First-principles data

the gas-phase abstraction Nb((CH3)3CN)(N(CH3)2)3 + OH → Nb(CH3C(CH2)(CH3)N)(N(CH3)2)3 + H2O by PBE0-D3(BJ)//ωB97X-D3(BJ) (remark: the same calculation in ωB97M-V missed its lab check on activation energies) -> ΔH‡ (298 K, doublet path, vs. separated reactants) -26.0 kJ mol⁻¹
gas-phase ligand exchange between SiHCl2CH3 and Al(CH3)3 to form SiCl2(CH3)2 and AlH(CH3)2 by PW6B95-D3(BJ)//ωB97X-D3(BJ) (remark: not checked against measurements) -> H(TS) − H(separated reactants) at 298 K on the singlet (S = 0) surface 71.1 kJ mol⁻¹